| crystal | space group | system | functional | remark | result |
|---|---|---|---|---|---|
| alpha-quartz GeO₂ | - | point defect S_O, total spin moment of 0 μB in the +2 charge state and 1 μB in the +1 charge state, with a metastable structure in the +1 charge state | r2SCAN | it has rearranged away from the named sites; the same atoms are lower as another defect; such energies were too low in their lab check | vertical emission energy for recombination of a conduction band electron with the defect in charge state +2 0.67 eV; vertical excitation energy from the defect level to the CBM, initial charge state +1 3.63 eV; vertical emission energy for recombination of a valence band hole with the defect in charge state +1 0.59 eV; vertical valence-band-to-defect transition energy, initial charge +2 3.55 eV |
| Hf1 O4 Zr1 | Pc | point defect Sc_Hf, total spin moment of 2 μB in the +1 charge state and 1 μB in the 0 charge state | HISS | the same atoms are lower as another defect; such values missed their lab check | vertical emission energy for recombination of a conduction band electron with the defect in charge state +1 4.03 eV |